Simulation summary

crystal  space group  case  theory  remark  result
an O vacancy with added N near the interface of amorphous Al2O3 on amorphous InGaZnO4  -  5.1 Å into the amorphous Al2O3 from interface 1  HSE06  one site in one model; this method missed its lab check  isotropic N-14 hyperfine coupling of the atom with the most spin (charge state 0) 23.0 MHz
Si(001)-(2×1) with all other surface sites capped by H  -  reaction Ge2H6(g) → Ge2H5* + H* (dissociative adsorption) at neighbouring atoms of two dimers in one row (bare Si and bare Si), 2.36 nm² surface cell  HSE06-D3(BJ)//r2SCAN+rVV10  not checked against measurements  adsorption energy before reaction (negative if bound) -0.65 eV; reaction energy (from the separated reactants to the product) -2.92 eV
V_O defect in amorphous In-Ga oxide, In/Ga = 3/1  -  180-atom model no. 1, E_F = E_CBM, chemical potential from ½O2  r2SCAN  a learned potential made the glass; not checked against measurements  lowest formation energy plus long-range migration barrier (charge +2) 2.67 eV
Al + Cd system (two neutral atoms in free space)  -  lowest state found, positive when the dipole vector (− to +) points toward Cd  scalar-relativistic r2SCAN  -  dipole moment (1.8 Å apart) 0.46 D; dipole moment (2 Å apart) 0.64 D; dipole moment (2.2 Å apart) 0.75 D; dipole moment (2.4 Å apart) 0.78 D; dipole moment (2.6 Å apart) 0.78 D
surface step Al(CH3)2* + ScI3* → Al(CH3)2I* + ScI2* on the Al/Sc-terminated (111) face of Al3Sc  -  -  r2SCAN+rVV10//rev-vdW-DF2  this method puts whole depositions too far uphill  reaction energy (each species adsorbed separately) 1.05 eV
gaseous CH3CHFCH3  -  name: 2-fluoropropane  binary-encounter-Bethe (BEB) theory on Hartree-Fock orbitals with an ωB97M-V threshold  not checked against measurements; its ionization threshold is unsure  total electron-impact ionization cross section at 12 eV 0.0143 Å²; total electron-impact ionization cross section at 15 eV 0.364 Å²; total electron-impact ionization cross section at 20 eV 1.94 Å²; total electron-impact ionization cross section at 30 eV 4.77 Å²; total electron-impact ionization cross section at 50 eV 7.53 Å²; total electron-impact ionization cross section at 70 eV 8.37 Å²
dissociation of adsorbed SiC(CH3)(NCH3)2 into adsorbed N,N'-dimethylacetamidinate and Si on Ir(111)  -  Me-amd: N,N'-dimethylacetamidinate  r2SCAN+rVV10//rev-vdW-DF2  the same calculation in rev-vdW-DF2 missed its lab check; no saddle was found on the path  energy of the proposed path's top above the adsorbed reactant 0.00 eV
single N-for-O substitution in an amorphous oxide with cation composition In:Ga:Zn = 1:4:1  -  Ga–O bond distances of 1.80, 1.81 and 2.03 Å at this oxygen site before the defect is introduced  r2SCAN  a learned potential made the glass; not checked against measurements, and a related check on crystals missed; the RPA puts such levels lower in energy; one site in one model; includes a lasting rearrangement of the glass  transition level below conduction band (+1/-1) 0.46 eV
cyclo[CH2CH2CH2CHCH]/HfSi(210) (Si termination, b < c < a)  -  -  rev-vdW-DF2  -  zero-point energy change on adsorption 0.01 eV; net Bader charge on the adsorbate -0.11 e; work function change on adsorption (one adsorbate per 1.07 nm²) -0.59 eV; highest harmonic wavenumber of the adsorbate 3097 cm-1
a free-standing (011) film of 5 cation layers cut from polar orthorhombic (Pmn21) HfO2  -  indexed on a 3.4 × 5.1 × 3.8 Å cell, with 1 × (OH⁻ added on the positive face and H⁺ added on the negative face) per 43 Å² cell, faces named by its polarization as cut  PBEsol on r2SCAN+rVV10 geometries  not checked against measurements; the film left that phase as it relaxed, and what it became depends on the search; sensitive to the arrangement of H  vacuum level at the polarization's positive face minus that at its negative face -1.07 eV
a-SiO2 (4.1 OH/nm²)  -  reaction [C2H3O2]* + Mo(CO)6 → [C2H3O2]Mo(CO)5* + CO at a full inhibitor layer of acetic acid (bound by AcOH + OH* → C2H3O2* + H2O; 3.4 per nm²), less one molecule per cell,, 1.45 nm² supercell, gas pressure 10 Pa  transition-state theory on r2SCAN+rVV10  not checked against measurements; one patch of a glass that a learned potential made; the slab has a lower form; with estimated vibrations  log10 of the prefactor of the reaction from the adsorbed state in s⁻¹ (250 °C) 13.4; log10 of the rate constant of the reaction from the adsorbed state in s⁻¹ (250 °C) -0.7
amorphous In-Ga-Zn oxide (In:Ga:Zn = 5:1:3)  -  O atom (bonded to 1 In, 1 Ga and 2 Zn; 2.86 Å from the defect) at an O vacancy (charge 0; the missing O was bonded to 2 In, 1 Ga and 1 Zn; nearest metals Ga at 1.8 Å, In at 2.1 Å, In at 2.1 Å, Zn at 2.5 Å and Ga at 3.5 Å)  r2SCAN  not checked against measurements; a learned potential made the glass; with the core hole its sign may differ  initial-state O 1s binding-energy shift (relative to its element's mean in the defect-free film) 0.39 eV; initial-state O 1s binding-energy shift (relative to the same atom without the defect) -0.05 eV
PbOCl + Cl⁻ channel of DEA to gaseous PbOCl2  -  -  PBE0-D3(BJ)//ωB97X-D3(BJ)  not checked against measurements  thermochemical threshold energy at 0 K -1.93 eV
fluorinated wurtzite ZnO(10-10) with 11.9 F/nm²  -  ligand transfer F* + TiCl4 → Cl* + TiFCl3, which hands Cl to a top Zn atom (originally bonded to 4 F and 1 O; already with 1 Cl in place of as many F), 1.34 nm² surface cell  RPBE//r2SCAN+rVV10  r2SCAN+rVV10 missed its lab check on barriers; no saddle was found; the barrier from the intact adsorbed state is unknown; the surface is metastable, as it has a lower form  overall barrier (largest rise from any state to a later one, desorption included) 0.00 eV
amorphous In-Ga-Zn-O (In:Ga:Zn = 2:1:2)  -  In atom (neighbours O at 2.05, 2.07, 2.16 and 2.23 Å; nearest metal Zn at 2.98 Å; 2.13 Å from the defect) with the most spin in its sphere at an O vacancy (charge +1; the missing O was bonded to 1 In, 1 Ga and 1 Zn; nearest metals In at 2.1 Å, Zn at 2.2 Å, Ga at 2.5 Å, Zn at 3.4 Å and Zn at 3.5 Å)  r2SCAN  a learned potential made the glass; it may ionize in a larger cell; this form is never the stable one in HSE06  net s spin on the atom (in its PAW sphere) 0.095 electrons; net p spin on the atom (in its PAW sphere) 0.075 electrons; net d spin on the atom (in its PAW sphere) 0.005 electrons
wurtzite AlN  P63mc  C on N's site next to interstitial H, charge 0, atom: N with 4 Al at 1.87 to 1.89 Å, 3.2 Å from the defect  HSE06 ΔSCF on r2SCAN geometries  such values missed their lab check  core-level N 1s binding-energy shift (relative to the perfect crystal) -0.04 eV
InF3(01-12)  -  reaction In* + 3 F* + 2 Hhfac(g) → In vacancy + InF(hfac)2(g) + 2 HF(g) at a top In atom (originally bonded to 6 F), 1.17 nm² cell  rev-vdW-DF2//r2SCAN+rVV10  r2SCAN+rVV10 missed its lab check on which materials etch  overall reaction energy per atom removed 3.25 eV
S substituting for Al at the coincidence interface of Al3Sc(111) with Si-terminated 3C-SiC(111)  -  substituting for Al 3.6 Å from the interface plane, one solute atom per 1.16 nm², matched at 4:13 surface cells, rotated by 13.9°, SiC strained by 4.1% and 4.1%  r2SCAN  not checked against measurements; an idealized interface, with no sites tried inside the SiC  segregation energy from a substitutional site in bulk Al3Sc (negative if bound) -0.40 eV
gas-phase reaction Zn(C2H5)I → ZnI + C2H5  -  -  RPBE//PBE0-D3(BJ)  not checked against measurements  reaction enthalpy at 298 K 235.6 kJ/mol
H-covered Si(001)-2×1, with one C atom in the nearest like top site that isn't bonded to the site  -  reaction H* + H* → H2(g) (recombinative desorption) at neighbouring atoms of two dimers in one row (Si-H and Si-H), 2.36 nm² cell  transition-state theory on HSE06-D3(BJ)//r2SCAN+rVV10  r2SCAN+rVV10 missed its lab check on barriers  log10 of the rate constant of crossing the barrier in s⁻¹ (400 °C) -3.2; log10 of the rate constant of crossing the barrier in s⁻¹ (600 °C) 0.8; log10 of the rate constant of crossing the barrier in s⁻¹ (800 °C) 3.2; log10 of the rate constant of crossing the barrier in s⁻¹ (1000 °C) 4.9
Ruddlesden-Popper Sr2TiO4 with 1 Sn for Ti in 4 formula units  -  stress-free, space group P4/m  r2SCAN+rVV10  not checked against measurements  largest displacement of O from its ideal site 0.12 Å
F adatom on Si-terminated tetragonal WSi2(112)  -  -  optB88-vdW//rev-vdW-DF2  the same calculation in rev-vdW-DF2 missed its lab check on binding energies  harmonic free energy of adsorption at 10 Pa (200 °C) -4.61 eV; harmonic free energy of adsorption at 10 Pa (300 °C) -4.41 eV; harmonic free energy of adsorption at 10 Pa (400 °C) -4.20 eV
a-InGaZnO4  -  O atom (bonded to 2 In and 1 Ga; 3.70 Å from the defect) at interstitial H (charge -1; as H on metal; nearest metals Ga at 1.8 Å, In at 2.0 Å, Ga at 2.9 Å, In at 2.9 Å and In at 3.0 Å)  HSE06 on r2SCAN geometries  such values missed their lab check; a learned potential made the glass; usually not the lowest form at this charge  quadrupole coupling C_Q of ¹⁷O 3.58 MHz
clean W(110) compared with amorphous SiO2 with an OH density of 4.1 nm⁻²  -  initial uptake of trimethylaluminium after the inhibitor aniline (100 Pa; a full layer wherever it stays), precursor partial pressure 10 Pa  transition-state theory on optB88-vdW//r2SCAN+rVV10 (no better than guessing on published processes)  r2SCAN+rVV10 missed its lab check on sticking probabilities; first steps on ideal surfaces, not a film's selectivity; one patch of a glass that a learned potential made; the limits are for a further step that takes 1 s or no time; the slab has a lower form; this approach missed its lab check on selectivity; uptake on W(110) is rough  lower limit of log10 of the uptake rate on W(110) over that on SiO2 (150 °C) -3.1; lower limit of log10 of the uptake rate on W(110) over that on SiO2 (250 °C) -6.2; lower limit of log10 of the uptake rate on W(110) over that on SiO2 (350 °C) -8.3; upper limit of log10 of the uptake rate on W(110) over that on SiO2 (150 °C) 0.0; upper limit of log10 of the uptake rate on W(110) over that on SiO2 (250 °C) 0.0; upper limit of log10 of the uptake rate on W(110) over that on SiO2 (350 °C) 0.0
isolated neutral Xe–Xe atom pair  -  pair energy minus the sum of the isolated-atom energies, lowest state found  scalar-relativistic PBE0  the same calculation in r2SCAN missed its lab check on noble gases' repulsion below 80 eV  interaction energy (0.35 Å apart) 10353.9 eV; interaction energy (0.4 Å apart) 7228.6 eV; interaction energy (0.45 Å apart) 5186.4 eV; interaction energy (0.5 Å apart) 3814.3 eV; interaction energy (0.6 Å apart) 2115.2 eV; interaction energy (0.7 Å apart) 1283.4 eV
gas-phase dissociative electron attachment e⁻ + NiCl2(NMe3) → NiCl2⁻ + NMe3  -  -  PBE0-D3(BJ)//ωB97X-D3(BJ)  not checked against measurements  thermochemical threshold energy at 0 K -1.47 eV
gas-phase dissociation Sn(tBu)(NMe2)3⁻ → Sn(tBu)(NMe2)2⁻ + NMe2  -  -  ωB97M-V//ωB97X-D3(BJ)  not checked against measurements  dissociation energy at 0 K 0.54 eV
gaseous GeMeF  -  name: fluoro(methyl)germanium  PBE0-D3(BJ)//ωB97X-D3(BJ)  not checked against measurements  vertical ionization energy 9.20 eV; adiabatic ionization energy 8.92 eV; vertical electron affinity 0.57 eV; adiabatic electron affinity 0.70 eV; anion vertical detachment energy 0.80 eV
RuAl  Pm-3m  interstitial Cl, most stable site, Cl next to 2 Al and 4 Ru, Cl taken from Cl2 gas  PBEsol on rescaled r2SCAN geometries  not checked against measurements  solution energy (without zero-point energy) 4.43 eV; solution energy (with zero-point energy from r2SCAN) 4.48 eV
α-SnO  P4/nmm  Re-on-Sn substitution  DD-RSH-CAM  an unsure finite-size correction; spin-orbit coupling matters here, and is left out; less sure for a partly filled d or f shell; the host's gap may be too wide; this method missed its lab check  transition level above valence band (+1/0) 0.20 eV; transition level below conduction band (+1/0) 0.30 eV
F-doped InGaZnO4 (R3m, 2.78% of O sites substituted, 1.4×10²¹ cm⁻³)  -  crystal with Ga and Zn in separate layers, periodic array of neutral dopants, site beside 1 Ga and 3 Zn, at the undoped r2SCAN lattice, second-lowest competing form, moved to the site beside 1 Zn and 3 In, site symmetry m  r2SCAN  not checked against measurements  energy relative to the preferred form with site symmetry m 0.15 eV; mean nearest-neighbor distance of F 2.277 Å; shortest nearest-neighbor distance of F 2.102 Å; longest nearest-neighbor distance of F 2.336 Å; displacement of F from the lattice site 0.08 Å
Cu2O(100) model of the Cu native oxide, with 5.6 bridging OH sites per nm²  -  reaction O-[C6H11]* + Hf(NMe2)4 → O-Hf(NMe2)3* + [C6H11]NMe2 (Hf(NMe2)4 = tetrakis(dimethylamido)hafnium) at a full inhibitor layer of 3-hexyne (bound by hexyne + H* → C6H11*; 2.8 per nm²), 1.43 nm² supercell  r2SCAN+rVV10  not checked against measurements; a higher saddle may lie on the way; from a constrained structure, not a true saddle  transition-state energy (relative to the separated reactants) 2.21 eV; activation barrier (from the adsorbed state) 2.80 eV